Simulation summary

We ran r²SCAN on tetragonal CdAgZr$_2$ in P4mm and found that its ρ$_{ph}$(300 K) along the most conductive axis is 21.08 μΩ-cm.